Q: What does r2SCAN+rVV10 give for RuCp2 adsorbed on α-cristobalite SiO2(101) with 2.4 OSiMe3 and 2.4 OH per nm² (coverage 0.61 per nm², intact) (remark: one of several forms of this termination)?
A: The q$_{ads}$ (Bader, net) is 0.01 e and the adsorption-induced change in vacuum level, ΔE$_{vac}$ is -0.06 eV.

Q: What does HSE06 ΔSCF on r2SCAN+rVV10 geometries give for a C atom (bonded to 3 H and Ga) of intact adsorbed GaMe on hydroxylated α-Al$_{2}$O$_{3}$(0001) termination with 15.3 μ-OH/nm² (areal coverage of 0.73 per square nanometer) (remark: its lab check passed, but had no case like this)?
A: The C 1s XPS peak position on a binding-energy scale zeroed at the adsorbate-free surface's vacuum level and calibrated with one measured line is 287.75 eV.

Task: estimate the ωB97M-V//ωB97X-D3(BJ) result for the gas-phase dissociative ionization e⁻ + Ta(NtBu)(NH2)3 → Ta(NH2)3⁺ + NtBu + 2 e⁻ (remark: not checked against measurements).
Answer: 0 K thermochemical threshold energy 11.69 eV

Task: estimate the r2SCAN result for a vacancy of Si in Si2N2O (space group Cmc21) (net spin 0 μB at charge 0 and 1 μB at charge -1, in a metastable form at charge 0) (remark: a lower electronic state was found; one charge is never the lowest (negative U); such values missed their lab check).
Answer: reorganisation energy λ for q = 0, starting at the q = -1 equilibrium geometry 0.79 eV, Huang–Rhys factor in charge state 0, starting from the geometry of charge state -1 17, effective phonon energy at charge 0, 0/-1 configuration coordinate 37 meV, reorganisation energy λ for q = -1, starting at the q = 0 equilibrium geometry 0.61 eV, Huang–Rhys factor in charge state -1, starting from the geometry of charge state 0 7.7 and effective phonon energy at charge -1, 0/-1 configuration coordinate 63 meV

Q: What does harmonic transition-state theory on rev-vdW-DF2 give for the reaction Me-amd* + O* → CH3NC(CH3)NCH2* + OH* on Ir(111) (Me-amd: N,N'-dimethylacetamidinate) (remark: this method missed its lab check on barriers)?
A: The lg(k$_{f}$/s⁻¹) at 200 °C, site-normalised, unit coverages is 0.3, the lg(k$_{f}$/s⁻¹) at 300 °C, site-normalised, unit coverages is 2.4, the lg(k$_{f}$/s⁻¹) at 400 °C, site-normalised, unit coverages is 3.9 and the log10 of the backward rate constant in site⁻¹ s⁻¹ at 300 °C and unit coverages is 1.4.

Q: What does r2SCAN+rVV10//rev-vdW-DF2 give for the decomposition of chemisorbed or physisorbed CoCl$_{2}$ to surface-bound CoCl and Cl on Al/Co-terminated CoAl(110) (remark: this method puts whole depositions too far uphill; the energy of spin polarization is rev-vdW-DF2's; the program warned about an electronic state; may be off by tenths of an eV, from the treatment of spin; the slab's lower magnetic state isn't used)?
A: The reaction energy with each species adsorbed separately is -0.42 eV.

Q: What does RPBE//rev-vdW-DF2 give for an adlayer of Al(CH3) on Al/Rh-terminated RhAl(110) (1.01 nm² cell) (remark: not checked against measurements; at best metastable in rev-vdW-DF2)?
A: The average formation energy per adsorbate with respect to solid Al, CH$_{4}$ gas and H$_{2}$ gas, 9.9 adsorbates/nm² is 0.41 eV.

Q: What does RPBE//rev-vdW-DF2 give for C$_{6}$H$_{6}$_ad + O_ad → cyclo[CCHCHCHCHCH]_ad + OH_ad on W(110)?
A: The E$_{a}$ relative to separately adsorbed reactants is 1.58 eV.